First-principles data

Q: What does DFT-r2SCAN give for VZnCd2 (P4/mmm)?
A: The mean atomic volume is 17.0 A^3/atom.

Q: What does PET-OMat-S (machine-learned potential) give for Ba2Li6In (P-3m1) (+3% axial strain in the [0001] direction)?
A: The mean atomic volume is 29.1 A^3/atom.

Q: What does SevenNet-0 (machine-learned potential) give for LiAgIn2Se4 (Fmm2)?
A: The mean atomic volume is 27.9 A^3/atom.

Task: estimate the EAM (force field) result for PdAu (Imma).
Answer: mean atomic volume 15.8 A^3/atom